Computed values

Q: What does HSE06 give for a two-dimensional structure of Ga8 S4 Se1 Te3 (remark: doubtful: it includes the strain energy of another functional's geometry)?
A: The energy of mixing from Ga2SeS and Ga2TeS as such sheets is 0.371 meV/atom.

Task: estimate the HSE06 result for a two-dimensional structure of Ga4 S2 Se1 Te1 (remark: doubtful: it includes the strain energy of another functional's geometry).
Answer: energy of mixing from Ga2SeS and Ga2TeS as such sheets -0.100 meV/atom